Compound	System	Theory	Remark	Result
sinoite (Si2ON2)	Sr on the Si site	HSE06	a further charge may be stable	maximum stable charge state, q_max 2 e; lowest thermodynamically stable charge state -2 e
fluorinated (-111) surface of monoclinic HfO2 with 18.3 F atoms per nm²	top Hf atom (originally bonded to already come out onto the surface, 6.3 Å from its site, and has 6 F) carrying 3 OCH3 (the surface has 3 F fewer), reconstructed surface, 1.31 nm² cell	r2SCAN+rVV10	includes a rearrangement of the surface; the surface has many rebuilt forms, and lower ones may exist; the surface is metastable, as it has a lower form	Bader atomic charge of Hf 2.75 e; overall QTAIM (Bader) charge of the ligands -1.80 e; displacement of the Hf atom toward the vacuum -1.30 Å; shortest surface bond of the Hf atom 2.15 Å; CN of Hf to the surface (remaining bonds, excluding ligands) 2
amorphous SiO2 surface model (OH coverage = 4.1 nm⁻²)	band of the bend of SiH bonded to two Cl and O (mixed with the skeletal bend at SiH bonded to two Cl and O; the higher in wavenumber of 2 such; one mode per cell) at the reacting site after the step O-H* + SiHCl3 → O-SiHCl2* + HCl, supercell cross-section 1.5 nm²	GGA-PBEsol	not checked against measurements; one small patch, and a learned potential made the glass; the product may have lower forms	integrated IR absorption intensity per cell, polarised along the surface normal 7.5 km/mol
extra F atom at the dangling bond of a C atom bound to three Si atoms in the vicinity of the Al2O3/4H-SiC(0001) interface	4H-SiC(000-1) C-face/Al2O3, interface no. 2, 1.0 Å on the semiconductor side	r²SCAN	one site in one model; shallow levels aren't counted; a lower structure may be missing; the passivant doesn't stay bonded at the defect; the defect moves or rebonds away from this site	q(EF = E_VBM), 4H-SiC 0.00 e; stable charge state at the CBM of 4H-SiC -2 e
gaseous TiMeF2	name: difluoro(methyl)titanium	ωB97M-V//ωB97X-D3(BJ)	a ground state's spin is unsure	negative-ion energy change on relaxing from the neutral's geometry -0.15 eV
Mo(N(CH3)2)3(ad) → Mo(N(CH3)2)2(ad) + N(CH3)2(ad) on Mo3Si(110) (Si-terminated)	-	r2SCAN+rVV10//rev-vdW-DF2	this method puts whole depositions too far uphill	reaction energy E_rxn, non-interacting separate adsorbates -0.50 eV
NiCl2(10-14) plus one NiCl2 unit	reaction Ni* + 2 Cl* + 2 NH3(g) → NiCl2(NH3)2(g) at the added Ni atom (originally bonded to 4 Cl), 1.44 nm^2 surface supercell	RPBE//r2SCAN+rVV10	not checked against measurements; another spin state is close in energy; its electronic state is in doubt	overall reaction energy per removed atom -1.62 eV
melt-quenched amorphous InGaZnO4 (quench rate 3 K/ps)	O atom (bonded to 2 In and 1 Ga; to 2 In, 1 Ga and 1 Zn without the defect; 3.49 Å from the defect) at interstitial H (charge -1; as a hydroxyl; nearest metals Ga at 2.6 Å, Ga at 2.6 Å, Zn at 3.1 Å, Zn at 3.1 Å and Zn at 3.2 Å)	HSE06 on r2SCAN geometries	such values missed their lab check; a learned potential made the glass; metals trap two of the electrons, and in HSE06 such forms are almost never as stable as charge +1; includes a lasting rearrangement of the glass	electric quadrupole coupling constant C_Q of the O-17 nucleus 2.56 MHz
Al(N(CH3)2)(CH3)2 adsorbed on Mo(321)	-	RPBE//rev-vdW-DF2	the same calculation in rev-vdW-DF2 missed its lab check; some starts fell apart, so it may be short-lived	chemisorption or physisorption energy (negative if bound) -1.50 eV; formation energy w.r.t. Al(s) + CH4(g) + NH3(g) + H2(g) 1.89 eV
anatase-type TiO2 containing 1 interstitial Li and 1 Ti-site In for every 8 formula units	clamped single-domain crystal at 0 K, lowest-energy atomic arrangement found, optimized at zero stress, space group Cm, referred to ideal anatase axes a ≤ b	r2SCAN+rVV10 with PBEsol's Born charges and ε∞	this method missed its lab check; the cell is polar, so this may be a frozen ferroelectric's response	differential permittivity along b averaged over fields from −1 to +1 MV/cm 90.1; field-induced polarization along b at 1 MV/cm 7.89 μC cm⁻²; dielectric energy density at an applied field of 1 MV/cm in the b direction 3.47 J/cm³
C at the Rh(111)/N-terminated wurtzite AlN(000-1) coincidence interface	one impurity atom per 0.75 nm², near-coincidence match of 4:3 surface cells, in-plane rotation 30°, misfit accommodated by straining AlN -0.1% and -0.1%	RPBE	the same calculation in r2SCAN missed its lab check; an idealized interface, with no sites tried inside the AlN	Rice-Wang strengthening energy per solute atom (positive = strengthening, negative = embrittling), solute remaining on the Rh surface -0.22 eV
WSSe monolayer stacked on a MoSe2 monolayer in the AbA BaB configuration with its Se-W-S planes running upward	bottom-up stacking notation, uppercase anions, strained into a commensurate 1×1 cell	optB86b-vdW	not checked against measurements	E_VBM − E_vac (top side) -5.853 eV; vacuum-aligned CBM (top-side vacuum reference) -4.700 eV